crystal	space group	system	functional	remark	electron affinity [eV]	observed
ScSb3Te6	-	2D form	DFT-PBE	-	4.42	-
TiHf3SSe7	Cm	2D form, 2 layers	PBE+D3(BJ)	-	5.23	-
chalcopyrite CuInSe2	I-42d	(110) surface, 4.2 Å film	DFT (LDA)	-	4.16	CuInSe2 (chalcopyrite, I-42d): electron affinity 4.58 eV (300 K)
monoclinic hafnia (0 0 1) surface	-	10.4 Å film	HSE06@PBE	-	2.77	HfO2 (phase not stated): electron affinity 2.5 eV
HfSSe	Cm	2D form, 2 layers	DFT-PBE	doubtful	5.18	-
3R-MoSe2	R3m	sheet, 3 layers	rVV10	doubtful	4.23	-
Pt2TiS2Se4	Cm	2D form, 2 layers	PBE+D3(BJ)	doubtful	5.20	-
Bi2Sb2Se3Te3	-	2D form	WC	doubtful	4.80	-
rocksalt tin(II) telluride (0 0 1) surface	Fm-3m	16.0 Å film	HSEsol	-	3.92	SnTe (cubic, Fm-3m): electron affinity 4.5 eV (298 K)
cesium iodide	-	(110)-cut slab, about 11 Å thick, with Tl for the outermost Cs	DFT-PBE	-	3.04	-
In3Al2GaN6	Cm	(010) surface, 5.0 Å film	PBE+D3	-	4.38	-
wurtzite SiGe	P63mc	(10-10) surface, 16.9 Å film, hydrogen-capped	HSE06@PBE	-	3.38	-
strontium oxide	-	(001)-cut slab, about 13 Å thick, with Cd for the outermost Sr	DFT-PBEsol	-	5.24	-
ZnCdSe2 (11-20) surface	P3m1	4.2 Å film	PBE0@PBE	-	3.10	-
zincblende gallium phosphide (1 1 0) surface	-	11.5 Å film	HSE06@PBE	-	3.96	electron affinity 3.45 eV (single crystal, (110) face, cleaved surface, approximate preliminary value, photoemission)
Al2GaInN4 (1 0 0) surface	I-4	11.5 Å film	DFT-PBE	-	4.37	-
BiAsSeTe2	-	sheet	DFT-PBEsol	doubtful	4.78	-
AlGaNP (11-20) surface	P3m1	8.9 Å film	RPBE	-	4.24	-
cesium hexachlorogermanate (1 1 1) surface	Fm-3m	5.7 Å film	LAK	-	3.80	-
AlBN2 (11-20) surface	P3m1	7.1 Å film	DFT-r2SCAN	-	2.18	-
gallium(II) sulfide	-	2D form	HSE06@PBE	-	3.51	-
VNbO5 (0 1 0) surface	Cm	7.4 Å film	DFT-PBE	-	5.13	-
magnesium antimonate (1 0 0) surface	P42/mnm	7.1 Å film	PBE0@PBE	-	5.64	-
PbFCl-type zirconium oxysulfide (1 0 0) surface	-	19.9 Å film	PBEsol0	-	4.34	-
NaLiCl2	R-3m	(11-20) surface, 9.4 Å film	PBE+D3(BJ)	-	1.79	-
rocksalt scandium nitride (1 1 0) surface	Fm-3m	6.4 Å film	DFT-PBE	-	2.52	-
thallium gallium telluride (1 0 1) surface	I4/mcm	5.3 Å film	HSE06@PBE	-	3.95	-
ZrHf2SSe5	Cm	2D form, 2 layers	r2SCAN+D3(BJ)	-	5.05	-
InBi2SbTe6	-	2D form	DFT-PBE	doubtful	4.74	-
AlInAsSb (11-20) surface	R3m	6.5 Å film	DFT-PBE	-	4.69	-
ZnMgTe2 (11-20) surface	P3m1	4.5 Å film	r2SCAN+rVV10	-	2.86	-
Ga2AsP (0 1 0) surface	Cm	5.9 Å film	DFT (LDA)	-	4.81	-